gas-phase dissociative ionization e⁻ + PCl2(SMe) → PCl2⁺ + SMe + 2 e⁻ by CCSD(T)//ωB97X-D3(BJ) (remark: not checked against measurements) → thermodynamic threshold energy at 0 K 11.25 eV
gas-phase electron-impact dissociative ionization InCl2(OH2) + e⁻ → Cl⁺ + InCl(OH2) + 2e⁻ by r2SCAN-D4//ωB97X-D3(BJ) (remark: not checked against measurements) → thermodynamic threshold energy at 0 K 15.34 eV
gas-phase ion-pair formation e⁻ + Si(CH2SiMe3)Cl3 → Si(CH2SiMe3)Cl2⁺ + Cl⁻ + e⁻ by r2SCAN-D4//ωB97X-D3(BJ) (remark: not checked against measurements) → thermodynamic threshold energy at 0 K 7.84 eV
gas-phase dissociative electron attachment e⁻ + Mo(CO)4(PMe3) → Mo(CO)3(PMe3)⁻ + CO by PBE0-D3(BJ)//ωB97X-D3(BJ) (remark: not checked against measurements) → thermodynamic threshold energy at 0 K 0.74 eV
gas-phase ion-pair formation e⁻ + ZnCl(NEtMe) → ZnCl⁻ + NEtMe⁺ (rearranged) + e⁻ by ωB97M-V//ωB97X-D3(BJ) (remark: not checked against measurements) → thermodynamic threshold energy at 0 K 5.91 eV
dissociative ionization of gaseous InCl2(OCH2CF3) to InCl2⁺ + OCH2CF3 + 2e⁻ by electron impact by ωB97M-V//ωB97X-D3(BJ) (remark: not checked against measurements) → thermodynamic threshold energy at 0 K 11.23 eV
gas-phase ion-pair formation e⁻ + Ni(dmamp)2 → Ni(dmamp)⁻ + dmamp⁺ (rearranged) + e⁻, dmamp: 1-dimethylamino-2-methyl-2-propoxo by B2GP-PLYP-D3(BJ)//ωB97X-D3(BJ) (remark: not checked against measurements; a ground state's spin is unsure; an electronic state is unsure) → thermodynamic threshold energy at 0 K 9.44 eV
gas-phase dissociative ionization e⁻ + AlMe(OH) → AlMe⁺ + OH + 2 e⁻ by r2SCAN-D4//ωB97X-D3(BJ) (remark: not checked against measurements) → thermodynamic threshold energy at 0 K 11.74 eV